First-principles data

1. VPd2Au (space group Fmmm): PET-OMat-S (machine-learned potential) shear modulus (VRH average) 68.23 GPa, E_Hill 178.9 GPa, maximum zone-centre phonon frequency ω_max of the modelled cell 209.4 cm⁻¹, Hill-averaged Poisson ratio 0.311, polycrystalline longitudinal elastic wave velocity v_l 4.473 km/s, aggregate shear-wave velocity V_S 2.342 km/s
2. rhombohedral CsRb2Au3P2 (space group #166): PET-OMAD-S+D3(BJ) (machine-learned potential) shear modulus (VRH average) 12.56 GPa, E_Hill 33.25 GPa, c11 45.53 GPa, c12 16.07 GPa, c13 26.12 GPa, c33 65.26 GPa
3. BaLa2O4 (space group Fd-3m): PET-OMat-S (machine-learned potential) shear modulus (VRH average) 24.49 GPa, E_Hill 67.02 GPa, c11 110.8 GPa, c12 71.96 GPa, c44 28.58 GPa, Hill-averaged Poisson ratio 0.368
4. tetragonal MnGaSi (space group #139): SevenNet-0 (machine-learned potential) shear modulus (VRH average) 48.87 GPa, E_Hill 133.4 GPa, c11 216.4 GPa, c12 123.8 GPa, c13 145.7 GPa, c33 227.0 GPa
5. tetragonal ZrRuIrSi2 (space group #119): SevenNet-0 (machine-learned potential) shear modulus (VRH average) 25.82 GPa, E_Hill 73.99 GPa, c11 230.0 GPa, c12 136.3 GPa, c13 160.1 GPa, c33 306.2 GPa
6. rhombohedral CdAlSbS (space group #160): DFT-PBEsol shear modulus (VRH average) 23.49 GPa, E_Hill 61.66 GPa, c11 91.42 GPa, c12 37.16 GPa, c13 33.71 GPa
7. MgCdHgSe3 (space group P3m1): PET-OMat-S (machine-learned potential) shear modulus (VRH average) 14.95 GPa, E_Hill 40.26 GPa, c11 68.60 GPa, c12 34.02 GPa, c13 29.31 GPa, c33 70.63 GPa
8. trigonal KLiBeTe2 (space group #156): PET-OMAD-S+D3(BJ) (machine-learned potential) shear modulus (VRH average) 18.49 GPa, E_Hill 46.80 GPa, c11 60.22 GPa, c12 25.89 GPa, c13 17.15 GPa, c33 59.29 GPa